compound, symmetry, system, functional, density of states at the Fermi level [states/(eV atom)]
Ir, Fm-3m, "randomly placed Zn atoms on Ir sites, 12.0 per 100 lattice sites", GGA-PBEsol, 0.88